Simulation summary

HSE predicts that Li$_3$OsO$_4$(010) surface (space group No. 12) (7.2 Å film) (remark: not the ground state) has a magnetic moment of 0.14 μ_B/atom. SevenNet-0 (machine-learned potential) gives the (110) surface of MoPt2Si2Ge (space group Pmc21) (9.8 Å film) an E$_{surf}$ of 0.99 J m⁻². r2SCAN+rVV10 gives Hf$_5$MnRh$_4$(101) surface (space group No. 123) (9.4 Å film) (remark: doubtful) a D(E) averaged from about 0.2 eV below to about 0.2 eV above E$_F$ of 0.848 states/eV per atom. HSE12s gives a neutral Rh vacancy in Ru5Rh (space group R32) (24-atom cell) a D(E) averaged from about 0.4 eV below to about 0.4 eV above E$_F$ of 0.774 states/eV per atom. HSEsol predicts that ordered W$_{0.5}$Mo$_{0.5}$Si(110) surface (space group No. 99) (13.4 Å film) has a theoretical VBM–CBM gap of 0.00 eV. vdW-DF2 gives a neutral Mo monovacancy (V$_\text{Mo}$) (site 4 of 4) in Nb$_3$Mo$_{13}$ (space group No. 221) (32-atom cell) (remark: doubtful) a D(E) averaged from about 0.4 eV below to about 0.4 eV above E$_F$ of 0.656 states/eV per atom. HSE predicts that a (100) film of Ba$_2$TaAs$_3$ (about 13 Å thick (on the ordered crystal's own axes), with P for the outermost As) has a WF of 1.96 eV. HSE predicts that a neutral native Pt interstitial (Pt$_\text{i}$) in Ca$_2$Pt$_4$ZnSn$_3$ (space group No. 115) (30-atom cell, from the pure elements) (remark: doubtful: it includes the strain energy of another functional's geometry) has a formation enthalpy of 0.55 eV.